First-principles data

According to r2SCAN on r2SCAN+rVV10 geometries, a surface Mo atom (bonded to 10 Mo, and to Cl of the adsorbate; level with the adsorbate-free surface's top heavy atom; one of 4 alike) beside reacted SiCl2 (split into Si (on Mo) and 2 × Cl (on Mo)) on pristine Mo(110) (coverage 0.89 per nm²) (remark: other products may be lower) has a Bader charge of Mo (ground state) of 0.14 e, a Bader charge of Mo (with the core hole, counting its charge) of -0.29 e and a range of the initial-state Mo 3d5/2 shifts over the like atoms (highest less lowest) of 0.08 eV.